r2SCAN meta-GGA predicts that neutral C at an interstitial site in MoCo2Al (P4/mmm) (32-atom cell, from the pure elements) has a ΔEf of 0.50 eV.

HSE06 hybrid DFT predicts that a neutral As interstitial in Ca3AsP2 (P-62m) (36-atom cell, from the pure elements) (remark: doubtful: it includes the strain energy of another functional's geometry) has a ΔEf of 1.65 eV.

PET-OMat-S (machine-learned potential) gives a neutral Sb monovacancy (7-fold site) in Ba7Sb4O (C2/m) (36-atom cell, from the pure elements) a ΔEf of 2.89 eV.

PET-OMat-S (machine-learned potential) predicts that a neutral Tl monovacancy (3-fold site) in Tl2CuAsO4 (P2_1) (32-atom cell, from the pure elements) (remark: doubtful: it relaxed to a cell whose proportions differ from the given one's by over 8%) has a ΔEf of 1.42 eV.

HSE06 hybrid DFT gives a neutral Ga monovacancy (4-fold site) in Ba2In5Ga3 (P-4m2) (30-atom cell, from the pure elements) (remark: doubtful: it includes the strain energy of another functional's geometry) a ΔEf of 0.67 eV.

DFT-LDA predicts that a neutral P vacancy (site 3 of 3) in InAl3P3As (Pmm2) (64-atom cell, from the pure elements) (remark: doubtful: it includes the strain energy of another functional's geometry) has a ΔEf of 4.43 eV.

HSE06 hybrid DFT gives neutral Se on the S site (site 1 of 3) in Hg2Zn3S3Se2 (R3m) (40-atom cell, from the pure elements) (remark: doubtful: it includes the strain energy of another functional's geometry) a ΔEf of 0.05 eV.

r2SCAN meta-GGA gives a neutral Sb-on-Cd antisite in RaCdSbF (P4/nmm) (32-atom cell, from the pure elements) (remark: doubtful) a ΔEf of 1.90 eV.

HSE06 hybrid DFT predicts that a neutral Cu monovacancy in CsNa2CuO2 (I4/mmm) (30-atom cell, from the pure elements) (remark: doubtful: it includes the strain energy of another functional's geometry) has a ΔEf of 2.33 eV.

DFT (PBEsol) gives a neutral Se monovacancy (site 1 of 2) in In8Te3Se2S3 (Cm) (48-atom cell, from the pure elements) a ΔEf of 0.98 eV.

MACE-MPA-0 (machine-learned potential) predicts that a neutral O monovacancy (site 1 of 3) in calcium metaniobate (CaNb2O6) (C2/m) (36-atom cell, from the pure elements) has a ΔEf of 4.86 eV.

HSE06 hybrid DFT predicts that the neutral S self-interstitial in CaGaAlS4 (Cmcm) (56-atom cell, from the pure elements) (remark: doubtful: it includes the strain energy of another functional's geometry) has a ΔEf of 1.38 eV.

r2SCAN meta-GGA predicts that a neutral Rb monovacancy in RbZn4As3 (P4/mmm) (32-atom cell, from the pure elements) has a ΔEf of 2.30 eV.

HSE06 hybrid DFT gives a neutral Tc monovacancy in technetium tribromide (TcBr3) (Pmmn) (32-atom cell, Br-rich) (remark: doubtful: it includes the strain energy of another functional's geometry) a ΔEf of 0.45 eV.

r2SCAN meta-GGA gives the neutral La self-interstitial in La3FeGa3Ge2 (P31m) (27-atom cell, from the pure elements) (remark: doubtful: the cells may be in different spin or electronic states, so their differences needn't come from the stated change) a ΔEf of 2.19 eV.

MACE-MPA-0 (machine-learned potential) predicts that a neutral Sn monovacancy in Ba3Sn2BiO9 (P-3m1) (30-atom cell, from the pure elements) has a ΔEf of 7.90 eV.

DFT (PBEsol) gives a neutral P-on-Se antisite (site 3 of 3) in La8P3Se5 (R-3m) (32-atom cell, from the pure elements) a ΔEf of 0.94 eV.

r2SCAN meta-GGA gives neutral Ge on the Au site in ZrAuGe2 (P4/mmm) (32-atom cell, from the pure elements) (remark: doubtful) a ΔEf of 0.81 eV.

DFT (PBEsol) gives a neutral Sc vacancy in Sc2MoAl3 (R-3m) (24-atom cell, from the pure elements) a ΔEf of 3.23 eV.

GAM predicts that a neutral Ir vacancy in IrB3 (P-6m2) (72-atom cell, Ir-rich) (remark: doubtful) has a ΔEf of 1.47 eV.

DFT (PBEsol) gives a neutral Ca monovacancy in CaCuAs (P31m) (27-atom cell, from the pure elements) a ΔEf of 3.36 eV.

MS-PBEl gives neutral P on the Sb site (next to 3 Al and 1 Ga) in GaAl2PSb2 (P3m1) (54-atom cell, from the pure elements) (remark: doubtful: it includes the strain energy of another functional's geometry) a ΔEf of -0.96 eV.

DFT (PBEsol) gives a neutral In-on-Au antisite (site 1 of 5) in Au12CuIn3 (P4/mmm) (32-atom cell, from the pure elements) (remark: doubtful) a ΔEf of -0.29 eV.

PET-MAD-S 1.6 (machine-learned potential) predicts that a neutral Ru monovacancy in RuGa (P4/mmm) (under -1.5% of biaxial strain in the (001) plane, 32-atom cell, Ga-rich) has a ΔEf of -0.07 eV.